Calculated properties

Crystal; Space group; System; experimental value; Functional; Result
MgF2; Pbcn, No. 60; -; -; DFT (r2SCAN); "vibrational Helmholtz energy A_vib at 50 K 61 meV per atom; vibrational Helmholtz energy A_vib at 100 K 60 meV per atom; vibrational Helmholtz energy A_vib at 200 K 52 meV per atom; vibrational Helmholtz energy A_vib at 298 K 37 meV per atom; vibrational Helmholtz energy A_vib at 600 K -47 meV per atom; vibrational Helmholtz energy A_vib at 1000 K -215 meV per atom"
ferruccite (NaBF4); Cmcm, No. 63; -; density 2.47 g/cm³ (orthorhombic); DFT (r2SCAN); "E above hull 0.0 meV per atom; cohesive energy per atom 4.98 eV/atom; density 2.62 g/cm3"
V2Zn2BaO8; P-3, No. 147; -; -; DFT (r2SCAN); "Frohlich constant for electrons 9.13; dimensionless Fröhlich hole–phonon coupling constant 8.63; effective LO phonon energy ħω_LO 42 meV"
matlockite-type SrBrF; P4/nmm, No. 129; T = 300 K; -; DFT (r2SCAN); "50% thermal conductivity accumulation frequency at 100 nm grain size 78 cm⁻¹; 90% thermal conductivity accumulation frequency at 100 nm grain size 165 cm⁻¹"